GGA-PBEsol run on palladium silicide (Pd2Si) [P-62m], oxygen atoms inserted at random interstitial positions, N_defects/N_sites = 5.8/100 (remark: many defects may have changed form on relaxing; a cell changed shape, which a film might not allow) finished: density = 9.31 g/cm³, volume change from the perfect crystal with as many sites (uncertain by 0.5 points or more) = 4.3 %
r2SCAN+rVV10 run on monoclinic P21/c HfO2 with 6.25% cation-site Dy doping and 1.56% of O sites vacant for charge compensation, 0 GPa, Hf30Dy2O63 quasirandom supercell, single configuration finished: density = 9.979 g/cm³, effective polar phonon frequency = 342 cm-1
r2SCAN+rVV10 run on ZrO2 (Pca2₁) doped with Ge at 6.25% of the cation sublattice, (111) film, +1% epitaxial strain, one Zr30Ge2O64 SQS supercell finished: density = 5.938 g/cm³, effective polar phonon frequency = 283 cm-1
r2SCAN+rVV10 run on boron-doped wurtzite GaN (4.17% of cation sites), (0001) film, +2% epitaxial strain, one Ga46B2N48 SQS supercell finished: density = 5.935 g/cm³, effective polar phonon frequency (perpendicular to c) = 528 cm-1, effective polar phonon frequency (along c) = 525 cm-1
r2SCAN+rVV10 run on wurtzite AlN co-doped with Mg (8.33% of cation sites) and Ti (8.33% of cation sites), (0001) film, -3% epitaxial strain, one Al40Mg4Ti4N48 SQS supercell finished: density = 3.443 g/cm³, effective polar phonon frequency (perpendicular to c) = 691 cm-1, effective polar phonon frequency (along c) = 618 cm-1
rev-vdW-DF2 run on Re(CO)5Br in the solid state, molecular solid, orthorhombic Pnma, 4 formula units per unit cell finished: density = 3.259 g/cm³, shortest lattice constant = 6.130 Å, middle lattice constant = 11.452 Å, longest lattice constant = 11.791 Å, lowest optical phonon wavenumber at Γ = 26 cm-1
r2SCAN+rVV10 run on amorphous-phase SiO2 (remark: a learned potential made the glass) finished: density = 2.24 g/cm³
r2SCAN+rVV10 run on wurtzite GaN with Be on 12.5% of the cation sites and compensating vacancies on 4.17% of the N sites, stress-free, one quasi-random Ga42Be6N46 cell finished: density = 5.688 g/cm³, effective polar phonon frequency (perpendicular to c) = 571 cm-1, effective polar phonon frequency (along c) = 547 cm-1
r2SCAN+rVV10 run on monoclinic (P21/c) HfO2 with Ti on 6.25% of the cation sites, clamped to the polar phase's (111) plane at 0% biaxial strain, in its own lowest orientation, one quasi-random Hf30Ti2O64 cell (remark: the monoclinic phase is strongly distorted) finished: density = 9.702 g/cm³, effective polar phonon frequency = 278 cm-1
rev-vdW-DF2 run on solid Cu(C14H28N3OS)2 (C14H28N3OS has SMILES CC(C)N(C(=O)N=C([S-])N(C(C)C)C(C)C)C(C)C), molecular crystal, space group P-1, Z = 1 in the primitive cell finished: density = 1.245 g/cm³, lowest optical phonon wavenumber at Γ = 30 cm-1
r2SCAN+rVV10 run on ZrO2 in the polar orthorhombic Pca2_1 structure with Al replacing 6.25% and Sc replacing 6.25% of the cations, charge-balanced by vacancies on 3.12% of the O sites, 0 GPa, Zr28Al2Sc2O62 quasirandom supercell, single configuration (remark: a more distorted form of the stress-free polar phase is lower) finished: density = 5.692 g/cm³, effective polar phonon frequency = 261 cm-1
GGA-PBEsol run on titanium nitride (TiN) [Fm-3m], random substitution of titanium by aluminum, concentration 6% on the titanium sublattice, 2.9 per 100 sites overall finished: density = 5.43 g/cm³, volume change from the perfect crystal with as many sites (uncertain by 0.5 points or more) = -0.5 %
r2SCAN+rVV10 run on monoclinic (P21/c) HfO2 with Sc on 12.5% of the cation sites and compensating vacancies on 3.12% of the O sites, clamped to the polar phase's (001) plane at +2% biaxial strain, in its own lowest orientation, one quasi-random Hf28Sc4O62 cell finished: density = 9.311 g/cm³, effective polar phonon frequency = 347 cm-1
r2SCAN+rVV10 run on tetragonal polymorph of HfO2 (P42/nmc) with 12.5% of its cation sites taken by Lu and 12.5% by Ta, 0 GPa, Hf24Lu4Ta4O64 quasirandom supercell, single configuration (remark: the tetragonal cell is distorted, and is tetragonal only on average) finished: density = 10.513 g/cm³, effective polar phonon frequency = 209 cm-1
rev-vdW-DF2 run on solid Ru(C9H12)(C6H10)(CO) (C9H12 has SMILES C1=CC2CC=CC(C1)C2, C6H10 has SMILES C=C(C)C(=C)C), P-1 phase, molecular solid, 2 formula units in each primitive cell finished: density = 1.654 g/cm³
r2SCAN+rVV10 run on wurtzite AlN with Sc on 41.7% of the cation sites, with the dopants filling adjacent basal planes in turn, stress-free, Al28Sc20N48 cell finished: density = 3.370 g/cm³, effective polar phonon frequency (perpendicular to c) = 591 cm-1, effective polar phonon frequency (along c) = 536 cm-1
r2SCAN+rVV10 run on Ba-doped tetragonal (P42/nmc) ZrO2 with Ba on 3.12% of cation sites and compensating vacancies on 1.56% of O sites, epitaxially strained to the (111) plane of the polar phase at -3% biaxial strain, in its own lowest-energy orientation, single Zr31BaO63 SQS (remark: the tetragonal cell is distorted, and is tetragonal only on average) finished: density = 5.967 g/cm³, effective polar phonon frequency = 226 cm-1
rev-vdW-DF2 run on solid C3H12BN (SMILES [BH3-][N+](C)(C)C), molecular crystal, space group R3m, Z = 1 in the primitive cell finished: density = 0.901 g/cm³, lattice constant a = 8.937 Å, lattice constant c = 5.832 Å, lowest optical phonon wavenumber at Γ = 38 cm-1
GGA-PBEsol run on CuAl [C2/m], randomly located copper vacancy defects (V_Cu), concentration 6% on the copper sublattice, 3.0 per 100 sites overall finished: density = 5.34 g/cm³, volume change from the perfect crystal with as many sites (uncertain by 0.5 points or more) = -1.1 %
r2SCAN+rVV10 run on boron-doped wurtzite GaN (8.33% of cation sites), (0001) film, +2% epitaxial strain, one Ga44B4N48 SQS supercell finished: density = 5.898 g/cm³, effective polar phonon frequency (perpendicular to c) = 533 cm-1, effective polar phonon frequency (along c) = 526 cm-1
r2SCAN+rVV10 run on wurtzite AlN co-doped with Ca (12.5% of cation sites) and Zr (12.5% of cation sites), 0 GPa, Al36Ca6Zr6N48 quasirandom supercell, single configuration finished: density = 3.593 g/cm³, effective polar phonon frequency (perpendicular to c) = 579 cm-1, effective polar phonon frequency (along c) = 495 cm-1
r2SCAN+rVV10 run on monoclinic P21/c ZrO2 with 6.25% cation-site Gd doping and 1.56% of O sites vacant for charge compensation, epitaxially strained to the (001) plane of the polar phase at +3% biaxial strain, in its own lowest-energy orientation, single Zr30Gd2O63 SQS finished: density = 5.827 g/cm³, effective polar phonon frequency = 335 cm-1
r2SCAN+rVV10 run on La,Ti-codoped m-Hf0.5Zr0.5O2 (P21/c), 6.25% La and 3.12% Ti per cation site, compensating V_O on 1.56% of O sites, 0 GPa, Zr15Hf14La2TiO63 quasirandom supercell, single configuration finished: density = 7.661 g/cm³, effective polar phonon frequency = 332 cm-1
r2SCAN+rVV10 run on scandium-doped wurtzite GaN (50% of cation sites), (0001) film, -3% epitaxial strain, one Ga24Sc24N48 SQS supercell finished: density = 4.770 g/cm³, effective polar phonon frequency (perpendicular to c) = 556 cm-1, effective polar phonon frequency (along c) = 490 cm-1
r2SCAN+rVV10 run on Mg-doped tetragonal (P42/nmc) ZrO2 with Mg on 6.25% of cation sites and compensating vacancies on 3.12% of O sites, epitaxially strained to the (111) plane of the polar phase at 0% biaxial strain, in its own lowest-energy orientation, single Zr30Mg2O62 SQS finished: density = 5.870 g/cm³, effective polar phonon frequency = 233 cm-1
r2SCAN+rVV10 run on La-doped tetragonal (P42/nmc) Hf0.5Zr0.5O2 with La on 12.5% of cation sites and compensating vacancies on 3.12% of O sites, epitaxially strained to the (111) plane of the polar phase at +2% biaxial strain, in its own lowest-energy orientation, single Hf14Zr14La4O62 SQS (remark: the tetragonal cell is distorted, and is tetragonal only on average) finished: density = 7.844 g/cm³, effective polar phonon frequency = 225 cm-1
rev-vdW-DF2 run on Ir(C5H7O2)3(cr), molecular solid, space group: P21/c, formula units per primitive cell: 4, packing: hypothetical, from the Cr analog finished: density = 2.024 g/cm³, lattice constant along the unique axis = 7.390 Å, lowest optical phonon wavenumber at Γ = 16 cm-1
r2SCAN+rVV10 run on wurtzite AlN, stress-free finished: density = 3.281 g/cm³, effective polar phonon frequency (perpendicular to c) = 680 cm-1, effective polar phonon frequency (along c) = 623 cm-1
GGA-PBEsol run on rhodium (Rh) [Fm-3m], random substitution of rhodium by aluminum, N_defects/N_sites = 12.0/100 finished: density = 11.6 g/cm³, volume change from the perfect crystal with as many sites (uncertain by 0.5 points or more) = 0.2 %
r2SCAN+rVV10 run on magnesium-doped wurtzite ZnS (8.33% of cation sites), 0 GPa, Zn44Mg4S48 quasirandom supercell, single configuration finished: density = 3.979 g/cm³, effective polar phonon frequency (perpendicular to c) = 286 cm-1, effective polar phonon frequency (along c) = 282 cm-1
rev-vdW-DF2 run on solid Al(hfac)3, molecular solid, space group: P21/c, formula units per primitive cell: 4, packing: hypothetical, from the Cr analog finished: density = 2.020 g/cm³, lattice constant along the unique axis = 12.875 Å, lowest optical phonon wavenumber at Γ = 12 cm-1
r2SCAN+rVV10 run on tetragonal HfO2 (P42/nmc) whose O sites are 3.12% vacant, uncompensated, clamping: polar-phase (001) plane at 0% biaxial strain, orientation: lowest in energy for this phase, cell: Hf32O62 finished: density = 10.533 g/cm³, effective polar phonon frequency = 143 cm-1